Computed values

Task: estimate the PET-MAD-S 1.6 (machine-learned potential) result for the strontium beryllium arsenide SrBe2As2 (I4/mmm, tetragonal) (remark: without LO-TO splitting).
Answer: maximum zone-center phonon frequency (no LO-TO splitting) 529 cm⁻¹